First-principles data

Tl2NiAs4Se8 (P-1), (001) surface, no spin | r²SCAN+rVV10 | specific surface energy: 0.20 J/m^2
ZnNi3O7 (R-3) | r²SCAN+U | total magnetic moment per atom: 0.00 μB/atom